Computed values

Q: What does r²SCAN+rVV10 give for tetragonal MgF2(110) on cubic CdF2(110)?
A: The work of separation is 0.876 J/m², the shortest distance across is 1.98 Å and the interface dipole is 1.54 eV.

Task: estimate the r²SCAN+rVV10 result for wolframite-type InNbO4(010) on hexagonal ZnO(10-10).
Answer: work of separation 1.86 J/m², shortest distance across 1.98 Å and interface dipole -0.179 eV

Q: What does r²SCAN+rVV10 give for Fm-3m Pt(110) on Pm-3m PrHg(110), fit 2?
A: The work of separation is 4.51 J/m², the shortest distance across is 2.77 Å and the contact potential is 2.12 eV.

Task: estimate the r²SCAN+rVV10 result for cubic RbCl(100) on orthorhombic SrSi6N8(100).
Answer: work of separation 0.986 J/m², shortest distance across 2.27 Å and interface dipole -2.61 eV